We ran DFT (r2SCAN) on Nb2WB2 (P4/mbm) and found that its energy of formation is -0.69 eV/atom.

When Ca4PtSn3 (P4/mmm) is calculated with DFT-PBEsol, the energy of formation is -0.71 eV/atom.

We ran DFT (r2SCAN) on Mg2Zn2InNS4 (Pca21) and found that its energy of formation is -1.03 eV/atom.

We ran r2SCAN+U on LaCuO3 (R-3c) and found that its energy of formation is -2.27 eV/atom.

We ran DFT (r2SCAN) on Hf2ReAl (P4/mmm) and found that its energy of formation is -0.48 eV/atom.

We ran DFT (r2SCAN) on Ru3ZnGaAl (P4mm) and found that its energy of formation is -0.31 eV/atom.

We ran DFT (r2SCAN) on KY4CoNi2C9 (Pmn21) and found that its energy of formation is -0.29 eV/atom.

When ErHf2Os3 (P4/mmm) is calculated with DFT (r2SCAN), the energy of formation is -0.62 eV/atom.

When SrCuAlSi2S7 (P31) is calculated with DFT (r2SCAN), the energy of formation is -1.08 eV/atom.

We ran r2SCAN+rVV10 on Tl3Ga5O12 (Cm) and found that its energy of formation is -1.60 eV/atom.

We ran DFT (r2SCAN) on Na3LiZn2Si2S8 (P-4) and found that its energy of formation is -1.11 eV/atom.

When Gd3MgO (Pm-3m) is calculated with DFT (r2SCAN), the energy of formation is -1.24 eV/atom.

We ran r2SCAN+rVV10 on TlGaO3 (C2/m) and found that its energy of formation is -1.45 eV/atom.

We ran r2SCAN+rVV10 on Y6C2N (C2/m) and found that its energy of formation is -0.72 eV/atom.

We ran DFT (r2SCAN) on Ba3TiO5 (I4/mcm) and found that its energy of formation is -3.18 eV/atom.

We ran DFT (r2SCAN) on Al13Ti3O21 (P-3) and found that its energy of formation is -3.11 eV/atom.